V2Tl2MnO8 (P4bm) was studied in PBE+U, where its magnetic moment per atom equals 0.2 μB per atom.
Measurements on FeS2 (Pa-3) find a bulk modulus of 147.5 GPa (pyrite). pyrite FeS2 (Pa-3) was studied in vdW-DF, where its bulk modulus K equals 133 GPa.